First-principles data

We ran r²SCAN+D3(BJ) on K3Lu3Se2S4 in C2/m (remark: doubtful) and found that its electron effective mass is 0.57 electron masses.
When Ni2B in I4/mcm (+1.2% uniaxial strain along [001]) is calculated with PET-OMAD-S (machine-learned potential), the energy relative to the unstrained cell is 1.003 meV/atom and the uniaxial stress, positive in tension is 3.146 GPa.
We ran r2SCAN meta-GGA on Ag3In2GaO6 (silver indium gallium oxide) in C2/m, #12 (remark: doubtful) and found that its hole mass (harmonic mean over directions) is 0.911 m_e.
We ran PET-OMat-S (machine-learned potential) on MgNi4Sb in F-43m and found that its formation energy is -0.12 eV per atom.
We ran DFT (PBEsol) on BaWSe4 (barium tungsten selenide) in I41/amd, #141 and found that its volume is 34.9 Å³ per atom.
When the Ta-Mn-Ir-Rh compound Ta2Mn2Ir3Rh in Fmmm, #69 is calculated with DFT (PBEsol) (remark: doubtful: it relaxed to a cell whose proportions differ from the given one's by over 8%; without LO-TO splitting), the highest zone-center phonon is 243 cm⁻¹.
When HfSe2 (hafnium selenide) in R-3m, #166 is calculated with rev-vdW-DF2 (remark: without LO-TO splitting), the highest zone-center phonon is 214 cm⁻¹.
When the Hf-Sn compound Hf2Sn in I4/mcm, #140 is calculated with r2SCAN meta-GGA, the density of states within about 0.2 eV of the Fermi level is 0.369 states/eV per atom, the Drude plasma energy (mean over directions) is 3.611 eV, the Drude plasma energy (in the basal plane) is 2.723 eV, the Drude plasma energy (along c) is 4.928 eV, the resistivity times mean free path, ρλ (mean over directions) is 21.54 10⁻¹⁶ Ω m² and the resistivity times mean free path, ρλ (in the basal plane) is 35.14 10⁻¹⁶ Ω m².
We ran r²SCAN+D3(BJ) on Al2IClBr4 in P1 and found that its lowest optical phonon at the zone centre (negative if imaginary) is 64.38 cm⁻¹.
When Fr2KInH2F4 in I4/mmm (on the lattice of Fr2KBiH2F4) is calculated with DD-r²SCANH+SOC, the theoretical smallest direct gap is 8.483 eV.
When YbPd2Si2 (ytterbium palladium silicide) in I4/mmm, #139 (using the YbNi2Si2 cell parameters) is calculated with r²SCAN+rVV10 (remark: doubtful: the average over energy may be far from the value at the Fermi level itself, and can even change the other way), the density of states within about 0.2 eV of the Fermi level is 1.050 states/eV per atom.
We ran DFT (PBEsol) on AgSO3 in P21/m and found that its lowest optical phonon at the zone centre (negative if imaginary) is -421.5 cm⁻¹, its mean electronic relative permittivity is 5.899 and its long-wavelength refractive index (mean over directions) is 2.429.
When RbKHgTe (rubidium potassium mercury telluride) in F-43m, #216 is calculated with r²SCAN+D3(BJ), the electron effective mass is 0.38 electron masses.
We ran HSE06 hybrid DFT on tetragonal perovskite HfSrO3 (+1.5% (100) biaxial strain) and found that its theoretical band gap is 5.50 eV. In the lab, unstrained HfSrO3 (cubic perovskite, Pm-3m) shows a band gap of 6.1 eV.
When NbWRu6Si4 (niobium tungsten ruthenium silicide) in I4/mmm, #139 (-0.5% axial strain in the [001] direction) is calculated with r2SCAN meta-GGA (remark: without LO-TO splitting), the highest zone-center phonon is 424 cm⁻¹.
When CaBe2P2 (calcium beryllium phosphide) in P-3m1, #164 is calculated with PET-OMAD-S (machine-learned potential), the elastic constant C44 is 52.94 GPa, the Poisson's ratio (Hill average) is 0.207, the longitudinal speed of sound in a polycrystal is 8.084 km/s, the transverse speed of sound in a polycrystal is 4.911 km/s and the elastic Debye temperature is 646.4 K.
We ran DFT (PBEsol) on InCu3S2 (indium copper sulfide) in C2/m, #12 (remark: doubtful: the gap is so narrow that the bands may be inverted) and found that its electron effective mass is 0.32 electron masses.
We ran r2SCAN meta-GGA on Ti5TaIr2 in P-4m2 and found that its lattice constant a is 5.024 Å, its lattice constant c is 5.009 Å, its density is 10.57 g/cm³ and its mean distance to the nearest neighbour is 2.578 Å.
We ran MS2 on TiTaSi (titanium tantalum silicide) in P4/nmm, #129 and found that its density of states within about 0.2 eV of the Fermi level is 0.525 states/eV per atom.
When La2NiSb (lanthanum nickel antimonide) in Amm2, #38 is calculated with DFT (PBEsol), the density of states within about 0.2 eV of the Fermi level is 1.032 states/eV per atom, the mean Fermi velocity is 1.991 10⁵ m/s, the shear modulus (Hill average) is 24.07 GPa, the Young's modulus (Hill average) is 63.70 GPa, the Poisson's ratio (Hill average) is 0.323 and the longitudinal speed of sound in a polycrystal is 3.572 km/s.
When Sr2AuSb (strontium gold antimonide) in P4/mmm, #123 is calculated with GAM, the lowest optical phonon at the zone centre (negative if imaginary) is 38.64 cm⁻¹.
When NiCoGeSi3 in R3m, #160 is calculated with vdW-DF-C09, the volume is 13.5 Å³ per atom.
We ran HSE06 hybrid DFT on Cs3AuBr2 (cesium gold bromide) in I4/mmm, #139 and found that its formation energy is -1.40 eV per atom.
We ran AK13 on GaAlAgKS4 in I-4, #82 and found that its hole mass (harmonic mean over directions) is 3.201 m_e.